- ScMnNi4In2 in R-3m, +0.75% biaxial strain in the (0001) plane: GGA-PBE density of states N(E) averaged over approximately EF ± 0.2 eV 0.622 states/eV per atom, spin polarization near the Fermi level -22.28 %, largest on-site spin moment 3.631 μB, energy difference ΔE with respect to the unstrained lattice 1.243 meV/atom, average of the two in-plane principal stresses (tension taken as positive) 1.835 GPa
- Mg2AgSn2 in I41/amd, +1.5% biaxial strain in the (100) plane: GGA-PBEsol density of states N(E) averaged over approximately EF ± 0.2 eV 0.425 states/eV per atom, average of the two in-plane principal stresses (tension taken as positive) 1.097 GPa
- cubic BaMoO3: GGA-PBE density of states N(E) averaged over approximately EF ± 0.2 eV 0.395 states/eV per atom
- TiSnS2Se2 in Pm: PBE+D3(BJ) density of states N(E) averaged over approximately EF ± 0.2 eV 0.225 states/eV per atom
- TiOsP in P-62m, -1% biaxial strain in the (10-10) plane: GGA-PBE (remark: doubtful: the average over energy may be far from the value at the Fermi level itself, and can even change the other way) density of states N(E) averaged over approximately EF ± 0.2 eV 0.712 states/eV per atom
- CoPtNi2Si4 in Pm, +2% biaxial strain in the (001) plane: r2SCAN+rVV10 density of states N(E) averaged over approximately EF ± 0.2 eV 0.275 states/eV per atom
- CoNiGe2 in Pmn21: GGA-PBEsol density of states N(E) averaged over approximately EF ± 0.2 eV 0.368 states/eV per atom
- Ge2Ga2Se5 in P-3m1: DFT-LDA density of states N(E) averaged over approximately EF ± 0.2 eV 0.202 states/eV per atom